First-principles data

compound & case & theory & density of states N(E) averaged over approximately EF ± 0.4 eV [states/eV per atom] \\
\hline
damiaoite (PtIn2) & neutral vacant platinum site (Va_Pt), 24 atoms/cell & WC & 0.438 \\